First-principles data

r2SCAN+rVV10 shifted to the HSE06 gap predicts that Fr2PmAgBr6 (space group Fm-3m) has an energy at which direct absorption first reaches 10 per micrometre of 4.95 eV, a coefficient of direct absorption for 589 nm light of 0.00 per μm and a photovoltaic efficiency limit of a 0.5 μm film from direct optical transitions of 0.0 %.

r2SCAN+U+rVV10 shifted to the HSE06 gap predicts that potassium hexachloromanganate(II) (K$_{4}$MnCl$_{6}$) (space group Im$\bar{3}$m) has an energy at which direct absorption first reaches 10 per micrometre of 6.74 eV, a coefficient of direct absorption for 589 nm light of 0.00 per μm and a photovoltaic efficiency limit of a 0.5 μm film from direct optical transitions of 0.0 %.